DFT results

GGA-PBEsol predicts that InP in F-43m (in tension along [211], other stresses relaxed) (remark: not checked against measurements) has an engineering tensile strain at the peak stress of 20 %.